Simulation summary

| crystal | symmetry | case | method | remark | displacement of Br from the lattice site [Å] |
|---|---|---|---|---|---|
| zinc-blende GeSi | F-43m | bromine substitutional on germanium, ordered structure, +1 charge state | r2SCAN | rough, as its electronic state depends on the k-points | 0.12 |